{"formula": "amorphous Si3N4, surface groups: 4.3 NH2/nm² + 4.3 NH/nm²", "case": "reaction N-H* + Hf(NMe2)4 → N-Hf(NMe2)3* + HNMe2 (Hf(NMe2)4 = tetrakis(dimethylamido)hafnium) at a full inhibitor layer of butanoic acid (bound by nPrCOOH + NH2* → C4H7O2* + NH3; 4.3 per nm²), 1.16 nm² periodic slab model", "xc": "HSE06-D3(BJ)//r2SCAN+rVV10", "remark": "not checked against measurements; from a constrained structure, not a true saddle; its edge-sharing tetrahedra may be unusually reactive; one patch of a glass that a learned potential made; the slab has a lower form", "transition-state level, with the zero of energy at the separated reactants [eV]": 4.44, "energy barrier with respect to the adsorbed state [eV]": 5.21, "increase in TS energy caused by the inhibitor, relative to the uninhibited surface, each at its best site [eV]": 5.37}